Simulation summary

r2SCAN+rVV10 gives a neutral In vacancy in InGeTe [R-3m] (In-rich) a formation energy E_f of 2.23 eV.
r2SCAN+rVV10 predicts that As3 In4 S1 [I-42m] has a proportion of the equilibrium crystal habit covered by {001} faces of 0.1 %.
r2SCAN+rVV10 predicts that O7 Sc2 Ti2 [C2/m] has a splitting between the lowest and next conduction bands at the conduction band minimum of 0.32 eV, a smallest energy separation to the next band among states near the valence band maximum of 0.18 eV, an effective hole mass mh* along the direction of smallest mass of 0.86 m_0, a mh* along the heaviest direction of 4.47 m_0, an energy separation between the VBM and the opposite-spin valence band edge of 0.00 eV and a splitting between the top two valence bands at the VBM of 0.39 eV.
r2SCAN predicts that a neutral Ca vacancy in Ca3Pt4Cd8 [Fm-3m] has a change in net spin moment caused by a single vacancy of 0.00 μB.
r2SCAN+rVV10 gives Bi7 Rh1 Sb24 Se48 [Cm] a theoretical density of 6.07 g/cm³, an E_compound − E_competing phases of 41 meV atom⁻¹ and a cohesive energy per atom of 3.05 eV atom⁻¹.
HSE06 predicts that O4 Ti2 V1 [Fdd2] has a maximum on-site magnetic moment of 2.00 μB, a saturation magnetisation μ_0M_s of 0.16 T and a ferromagnetic stabilization energy relative to the lowest competing magnetic order of 9 meV per magnetic atom.
r2SCAN predicts that a (221)-oriented surface of Co3 Fe1 [Pm-3m] has a work function of 4.67 eV.
r2SCAN gives C16 Pt1 Si15 [Cm] a net magnetic moment μ of 0.00 μ_B/atom.
RPBE predicts that a (001)-oriented surface of Nb5 Os1 [Cmmm] (remark: on the Nb side of (001), next to Nb) has a DFT-RPBE N2 dissociation barrier relative to the adsorbed molecule of 0.92 eV and a DFT-RPBE energy of side-by-side N2 dissociation products of -3.56 eV.
r2SCAN+rVV10 gives S1 Sb2 Se2 [Pnma] an atomic volume of 27.2 Å³ per atom.
r2SCAN predicts that Nb1 Sn1 Ti1 [Cmcm] has a maximum on-site magnetic moment of 0.47 μB, a saturation magnetisation μ_0M_s of 0.00 T, a magnitude of the spin polarisation P at the Fermi energy of 0.00 % and a ferromagnetic stabilization energy relative to the lowest competing magnetic order of -7 meV per magnetic atom.
r2SCAN gives B2 Li3 O6 Sc1 [P2_1/c] a net magnetic moment μ of 0.00 μ_B/atom.
r2SCAN predicts that a (0001)-oriented surface of β-CoO2H (spin-paired calculation) (remark: may be polar) has a surface energy of 2.01 J m-2.
r2SCAN gives Al1 N1 Ti3 [Cmcm] a theoretical density of 4.44 g/cm³, an E_compound − E_competing phases of -26 meV atom⁻¹, a cohesive energy per atom of 5.57 eV atom⁻¹ and an electronic density of states at the Fermi level N(EF) of 0.55 per eV per atom.
r2SCAN predicts that ZrNb2Fe9 [P3m1] has a bulk modulus B0 of 159 GPa.
r2SCAN predicts that CoNi2B [Pnma] has a theoretical density of 8.40 g/cm³, an E_compound − E_competing phases of 55 meV atom⁻¹, a cohesive energy per atom of 5.22 eV atom⁻¹ and an electronic density of states at the Fermi level N(EF) of 0.64 per eV per atom.
r2SCAN+rVV10 predicts that LuScO3 [Ibca] has a net magnetic moment μ of 0.00 μ_B/atom.
HSE06+D3 predicts that Sn2Sb2Se5 [P-3m1] has an atomic volume of 25.8 Å³ per atom.
r2SCAN predicts that Al4 Sr1 [I4/mmm] has an atomic volume of 22.2 Å³ per atom.
r2SCAN+rVV10 predicts that Ge1 In1 Te3 [R-3] has an atomic volume of 31.8 Å³ per atom.
a hydrogen-like model (on r2SCAN's band mass) gives a P_{i} center in Pt1 S1 [P4_2/m] (remark: a hydrogen-like estimate) a donor CTL below the CB minimum of 0.04 eV.
PBEsol predicts that As1 Te3 Zr3 [P6_3/m] has a bulk modulus B0 of 53 GPa.
r2SCAN gives a V_{N}[0] center in N1 Sc3 Zn1 [R-3c] (nitrogen chemical potential at its upper limit) a formation energy E_f of 5.01 eV.
r2SCAN predicts that Hg1 Ni3 O6 [C2/m] has a bulk modulus B0 of 85 GPa.